DFT results

According to DFT-PBEsol, monoclinic Li₂Al₂SSe₃ (C2) has a lowest ω_opt(Γ) (< 0 if imaginary) of 78.57 1/cm, a relative permittivity ε_r (electronic contribution, averaged over directions) of 4.949 and a mean long-wavelength refractive index of 2.225. According to r2SCAN+D3(BJ), triclinic PCl₂Br (P1) has a lowest ω_opt(Γ) (< 0 if imaginary) of 50.58 1/cm. At the DFT-PBEsol level, CdHg2Zn2S5 (R3m) shows a lowest ω_opt(Γ) (< 0 if imaginary) of 20.74 1/cm. According to r2SCAN+D3(BJ), orthorhombic OsOI₂ (Immm) has a lowest ω_opt(Γ) (< 0 if imaginary) of 62.96 1/cm.